Calculations on Ag2CuAl in Pmmm with PBEsol (remark: without LO-TO splitting) yield a highest Γ-point phonon frequency of 244 1/cm.

With MACE-MPA-0 (machine-learned potential), we obtain for TaSnSe2 in P-6m2 (under uniaxial strain of -0.75% in the [1-100] direction) a lowest optical-branch frequency at the BZ center (negative for an imaginary mode) of 26.21 1/cm.